DFT results

bare (111)-oriented rhodium surface, adsorbed product of the step TiCl3* → TiCl2* + Cl* (earlier: TiCl4 dissociates at its bond to Cl), surface concentration Γ = 1.01 nm⁻² | r2SCAN on r2SCAN+rVV10 geometries (remark: the product may have lower forms) | work function of the adsorbate-covered surface 4.95 eV
elementary step TaI₅(ads) + H(ads) → TaI₄(ads) + HI(ads) on Al-terminated Al₃Ta(110) at a precoverage of 17.2 H nm⁻², 1.4 nm² of surface per periodic cell | harmonic transition-state theory on rev-vdW-DF2 (remark: this method missed its lab check on clean surfaces' barriers; the surface itself rearranges; it may split as it lands; the barrier may be too high, as the path starts above the reactants' lowest state; the layer rearranges into a higher form than its reference, and a lower one may exist; the search may have missed a lower arrangement of the layer; may include a further rebuilding of the surface; the path's real top is probably higher; only an estimate, as no saddle converged; may be too fast, as any rise to the separated fragments isn't counted) | log10 of the forward rate constant in s⁻¹ at 200 °C, per site at unit coverages -19.0 | log10 of the forward rate constant in s⁻¹ at 300 °C, per site at unit coverages -13.3 | log10 of the forward rate constant in s⁻¹ at 400 °C, per site at unit coverages -9.4
amorphous In-Ga-Zn oxide (In:Ga:Zn = 4:2:3), O atom (bonded to 3 In and 1 Zn; 3.06 Å from the defect) at an O vacancy (charge 0; the missing O was bonded to 2 In and 2 Zn; nearest metals Zn at 1.8 Å, In at 1.9 Å, Zn at 2.1 Å, In at 2.4 Å and Ga at 3.4 Å) | HSE06 on r2SCAN geometries (remark: such values missed their lab check; a learned potential made the glass) | ¹⁷O C_Q 4.95 MHz
bare Au(111), ordered monolayer of the phosphonic acid C6H7O3P (R-PO(OH)2 → RPO3* + H2, R = phenyl), 4.58 molecules per nm², 2 per cell | optB88-vdW on rev-vdW-DF2 geometries (remark: this kind of calculation missed its lab check; such changes were mostly too negative; noisy by about 0.05 eV; without the herringbone reconstruction) | work function shift ΔΦ on coating -0.16 eV
(0001) face of β-Si₃N₄ bearing 6.0 NH₂ and 6.0 NH per 100 Å², reaction N-H* + N-Sn(NMe2)3* → (N)2Sn(NMe2)2* + HNMe2 (later ligand exchange; following N-H* + Sn(NMe2)4 → N-Sn(NMe2)3* + HNMe2; the grafted Sn is bonded to one NH of the surface), calculated in a cell of 1.50 square nanometers | HSE06-D3(BJ)//r2SCAN+rVV10 (remark: not checked against measurements; may be largely strain) | reaction energy ΔE with the products at infinite separation 0.56 eV | ΔE_r to the adsorbed state, before desorption 0.25 eV | desorption energy of the gas-phase product 0.31 eV
rhombohedral YOF (R-3m), vanadium (V, which isn't a vacancy) on Y's site | r2SCAN with HSE06 band edges (remark: this method missed its lab check) | highest stable charge state 2 e
N on O's site in amorphous Ga-Zn oxide (Ga:Zn = 2:1) | DD-PBE0 (remark: a learned potential made the glass; not checked against measurements, and a related check on crystals missed) | σ(ΔE_rxn) over sites for filling V_O from ½N₂ (q = 0 → -1, E_F = E_C) 0.55 eV | σ(ΔE_rxn) over sites for filling V_O from ½N₂ (q = +2 → -1, E_F = E_C) 0.82 eV
dissociation of adsorbed AlHF₂ into adsorbed AlHF and F on the Al/Ru-terminated RuAl(110) surface | harmonic transition-state theory on r2SCAN+rVV10//rev-vdW-DF2 (remark: the same calculation in rev-vdW-DF2 missed its lab check on barriers; the slab's lower magnetic state isn't used) | log10 of the forward rate coefficient in s⁻¹ at 200 °C 8.1 | log10 of the forward rate coefficient in s⁻¹ at 300 °C 9.2 | log10 of the forward rate coefficient in s⁻¹ at 400 °C 9.9 | log10(k_rev/s⁻¹) at 300 °C, per site at unit coverages 13.1 | log10 of the reaction probability per incident gas molecule at 300 °C 0.0